First-principles data

DFT-HSE06 predicts that a neutral Ir monovacancy (site 1 of 5) in ScHf3Ir12 intermetallic (space group P4/mmm) (simulation box of 32 atoms) has a D(E) averaged from about 0.4 eV below to about 0.4 eV above E_F of 0.575 states/eV per atom. DFT-r2SCAN gives CoAg3Ti2Al2 intermetallic (space group C222) a D(E) averaged from about 0.4 eV below to about 0.4 eV above E_F of 0.616 states/eV per atom. vdW-DF-cx gives a Pt-on-Ir substitution in LaHf2Ir2 intermetallic (space group I4/mmm) (dopant: Pt, 25%) a D(E) averaged from about 0.4 eV below to about 0.4 eV above E_F of 0.750 states/eV per atom. DFT-HSE06 gives Ti5WC4Si2 (space group P3m1) a D(E) averaged from about 0.4 eV below to about 0.4 eV above E_F of 0.230 states/eV per atom. rVV10 gives a neutral Sb interstitial in Ge2SbSe3 (space group P-1) (36-atom cell) a D(E) averaged from about 0.4 eV below to about 0.4 eV above E_F of 0.203 states/eV per atom. HISS predicts that manganese iron germanide (MnFeGe) (space group Pnma) has a D(E) averaged from about 0.4 eV below to about 0.4 eV above E_F of 0.295 states/eV per atom, a DOS spin polarization near E_F of -6.40 % and a largest single-site spin moment (m_max) of 3.785 μ_B. r2SCAN-L gives niobium vanadium boride (NbVB2) (space group Pm) a D(E) averaged from about 0.4 eV below to about 0.4 eV above E_F of 0.307 states/eV per atom. optPBE-vdW predicts that La2Ag3Zn4In intermetallic (space group P-4m2) has a D(E) averaged from about 0.4 eV below to about 0.4 eV above E_F of 0.705 states/eV per atom. DFT-r2SCAN gives an Au-on-Si substitution in BaSi2 (barium silicide) (space group P6/mmm) (dopant: Au, 12.5%) a D(E) averaged from about 0.4 eV below to about 0.4 eV above E_F of 0.389 states/eV per atom. PBEsol+SOC predicts that MnAl2Ga intermetallic (space group P4_2/mnm) has a D(E) averaged from about 0.4 eV below to about 0.4 eV above E_F of 0.387 states/eV per atom, a largest single-site spin moment (m_max) of 0.959 μ_B and a maximum on-site orbital magnetic moment (absolute value) of 0.010 μ_B. r2SCAN+SOC predicts that Y4AlSe2 (space group P21/m) has a D(E) averaged from about 0.4 eV below to about 0.4 eV above E_F of 0.644 states/eV per atom. GFN1-xTB (tight binding) predicts that tungsten aluminum selenide (W4AlSe8) (space group F-43m) has a D(E) averaged from about 0.4 eV below to about 0.4 eV above E_F of 0.616 states/eV per atom. SCAN+rVV10 predicts that NbS2 (niobium disulphide) (space group R-3m) has a D(E) averaged from about 0.4 eV below to about 0.4 eV above E_F of 0.506 states/eV per atom. DFT-PBEsol gives a Ti-on-vanadium substitution in L12 Rh3V (dopant: Ti, 12.5%) a D(E) averaged from about 0.4 eV below to about 0.4 eV above E_F of 0.717 states/eV per atom. r2SCAN+rVV10 gives ordered Hf1.5Zr3Ti1.5FeSe2 (space group P31m) a D(E) averaged from about 0.4 eV below to about 0.4 eV above E_F of 0.716 states/eV per atom and a Hf3Zr3FeSe2–Zr3Ti3FeSe2 mixing energy (P31m endmembers as reference) of 31.81 meV per atom. DFT-r2SCAN gives B substituting for N (next to 6 W) in V2W3C2N3 (space group P3m1) (1 in 12) a D(E) averaged from about 0.4 eV below to about 0.4 eV above E_F of 0.190 states/eV per atom.